| formula | case | functional | remark | radial distance R of the 2 nearest C atoms from Sc [angstrom] | stretching force constant between scandium and each of its 2 nearest carbon atoms [eV/Å²] | d(Sc–C) for the 3rd–4th nearest C atoms [angstrom] | spring constant for stretching between scandium and the 3rd to 4th closest carbon atoms [eV/Å²] |
|---|---|---|---|---|---|---|---|
| cubic diamond (carbon) | substitutional scandium atom (Sc_C), charge +1 | r²SCAN | rough, as its electronic state depends on the k-points | 1.84 | 25.0 | 1.99 | 19.6 |